Simulation summary

Bi1 Ge1 Sb1 Te4 (space group No. 160), (0001) in-plane biaxial strain of -0.5% by LDA (remark: doubtful: the gap is so narrow that the bands may be inverted) → electron effective mass m* 0.11 m₀
ordered MoAs$_{0.75}$P$_{0.25}$ (space group C2, no. 5), biaxially strained by +1% in the (100) plane by LDA → V/N 15.5 Å³/atom
Zr$_{2}$N$_{2}$O (space group Pm, no. 6) by PBEsol → V/N 11.1 Å³/atom
ordered Cd$_{0.2}$Zn$_{0.8}$Te (space group I$\bar{4}$m2, no. 119), +1% uniaxial strain parallel to [001] by LDA → V/N 28.3 Å³/atom
LaLuN$_{2}$ (space group P4/mmm, no. 123) by LDA → calculated VBM–CBM gap 0.00 eV
lanthanum yttrium oxide (space group P$\bar{3}$m1, no. 164) by LDA → calculated VBM–CBM gap 3.58 eV
YScAl$_{4}$N$_{6}$ (space group Cm, no. 8), biaxially strained by +1.5% in the (001) plane by r2SCAN → cell length a 15.91 Å, length of lattice vector b 3.059 Å, c-axis length 5.310 Å, crystallographic density D$_{x}$ 4.452 g/cm^3, mean distance to the closest neighbouring atom 2.066 Å, shortest Sc nearest-neighbour distance 2.143 Å
GaSb$_{3}$SeTe$_{5}$ (space group Pm, no. 6), lattice fixed to that of InSb$_{3}$SeTe$_{5}$ by mBJ (remark: doubtful: the gap is so narrow that the bands may be crossed or inverted) → calculated minimum direct band gap 0.429 eV
B2 TiZn (space group Pm-3m) by r2SCAN → V/N 15.2 Å³/atom
NbW$_{2}$C$_{2}$N (space group P3m1, no. 156), biaxially strained by +2% in the (0001) plane by PET-OMat-S (machine-learned potential) → E$_{strain}$ 20.28 meV atom⁻¹, mean in-plane stress (negative in compression) 14.47 GPa
AgIr$_{3}$Ni$_{2}$ (space group P3m1, no. 156) by RPBE → total magnetic moment per atom 0.31 Bohr magnetons per atom
TaRuO$_{4}$ (space group Pmn2$_{1}$, no. 31) by HSEsol → calculated VBM–CBM gap 0.00 eV
ordered WGe$_{0.5}$Si$_{1.5}$ (space group C2/m, no. 12), [100] axis strained by +1.5%, remaining dimensions unchanged by RPBE → DOS within ~0.4 eV of E$_{F}$ 0.173 states/eV per atom
ordered MoS$_{1.5}$Se$_{0.5}$, 2D form, biaxially strained in plane by -1.2% by HSE06@PBE (remark: doubtful) → IP 6.05 eV
GaY$_{2}$N$_{3}$ (space group P3m1, no. 156) by PBEsol → crystallographic density D$_{x}$ 5.119 g/cm^3, mean distance to the closest neighbouring atom 2.096 Å, cell length a 3.659 Å, c-axis length 16.20 Å, average distance from the Y site to its 4 nearest neighbors 2.221 Å
ordered Nb$_{0.5}$Ta$_{0.5}$S$_{2}$ (space group P2/m, no. 10), at 1 GPa by LDA → V/N 17.5 Å³/atom